Calculated properties

formula & system & method & remark & result \\
\hline
bond-breaking step HCOOH* → COOH* + hydrogen adatom on iridium (211) with a preadsorbed CH2CHCH2 density of 1.8 nm⁻² & 1.09 nm² cell & rev-vdW-DF2 & - & C-H bond length in the transition state (breaking bond) 1.20 Å; ν_imag of the transition state (magnitude, slab frozen) 243 cm⁻¹; q_Bader(ads) at the TS -0.35 e; change in forward activation energy on including zero-point energy -0.06 eV \\
reaction (Cp)* → cyclo[CCHCHCHCH]* + H* on Mo/N-terminated β-Mo2N(001) & - & rev-vdW-DF2 & - & C-H bond length in the transition state (breaking bond) 1.72 Å; ν_imag of the transition state (magnitude, slab frozen) 777 cm⁻¹; q_Bader(ads) at the TS -1.04 e; change in forward activation energy on including zero-point energy -0.13 eV \\
cyclo[C(CHCH)CH(O)CHCHCH](ads) + O(ads) → cyclo[C(CHC)CH(O)CHCHCH](ads) + OH(ads) on Rh(100) & - & rev-vdW-DF2 & - & C-H bond length in the transition state (breaking bond) 1.37 Å; r(H···O) of the newly forming bond in the transition structure 1.28 Å; ν_imag of the transition state (magnitude, slab frozen) 1551 cm⁻¹; q_Bader(ads) at the TS -1.38 e; change in forward activation energy on including zero-point energy -0.12 eV \\
reaction tmeda* → CH3N(CH3)CH2CHN(CH3)CH3* + H* on Al-terminated NiAl(100) & tmeda: tetramethylethylenediamine & rev-vdW-DF2 & - & C-H bond length in the transition state (breaking bond) 1.52 Å; ν_imag of the transition state (magnitude, slab frozen) 1234 cm⁻¹; q_Bader(ads) at the TS -0.90 e; change in forward activation energy on including zero-point energy -0.18 eV \\
CH3OH* → CH2OH* + H* on Hf/N-terminated HfN(100) & - & rev-vdW-DF2 & - & C-H bond length in the transition state (breaking bond) 1.51 Å; ν_imag of the transition state (magnitude, slab frozen) 1081 cm⁻¹; q_Bader(ads) at the TS -0.24 e; change in forward activation energy on including zero-point energy -0.15 eV \\
bond scission of adsorbed (CH3)2NNH2 that gives CH3N(CH2)NH2* and H* on nickel (111) & - & rev-vdW-DF2 & - & C-H bond length in the transition state (breaking bond) 1.57 Å; ν_imag of the transition state (magnitude, slab frozen) 898 cm⁻¹; q_Bader(ads) at the TS 0.08 e; change in forward activation energy on including zero-point energy -0.19 eV \\
the reaction TiCpCl3* → Ti(cyclo[CCHCHCHCH])Cl3* + H* on Al-terminated γ-TiAl(110) precovered with 5.8 C2H5 per nm² & 1.37 nm² cell & rev-vdW-DF2 & the surface itself rearranges; may include a further rebuilding of the surface & C-H bond length in the transition state (breaking bond) 1.61 Å; ν_imag of the transition state (magnitude, slab frozen) 1248 cm⁻¹; q_Bader(ads) at the TS -1.20 e; change in forward activation energy on including zero-point energy -0.19 eV \\
reaction Sc(N(CH3)2)3* → Sc(CH3NCH2)(N(CH3)2)2* + H* on Al/Sc-terminated Al3Sc(111) precovered with 6.9 CH3 per nm² & 2.03 nm² cell & rev-vdW-DF2 & - & C-H bond length in the transition state (breaking bond) 1.90 Å; ν_imag of the transition state (magnitude, slab frozen) 792 cm⁻¹; q_Bader(ads) at the TS -0.11 e; change in forward activation energy on including zero-point energy -0.17 eV \\